Computed values

Al2DySi2 [P-3m1], (0001) slab by the study of adsorption in HSE06 (starting from r2SCAN's structures) -> HSE06 ΔE_ads(H) -0.261 eV
ReGa26As27 [F-43m] by r²SCAN -> modulus of elasticity in shear 47 GPa, tensile modulus 116 GPa
W2TiO8 [P-3m1], scheme: MBD-FI, parts: layers by the tool for HSE06 with many-body dispersion -> exfoliation energy per unit area from dispersion-uncorrected HSE06 10.9 meV Å⁻²
NaCl-type lanthanum monotelluride by LDA -> B_0 66 GPa [experiment: bulk modulus 60.6 GPa]